Calculations on a neutral Zn-site vacancy in tetragonal ZnBeS2 [I-42d] (32-atom cell) with TASK yield a M_tot per cell of 2 μB and a largest on-site spin moment of 0.313 μB.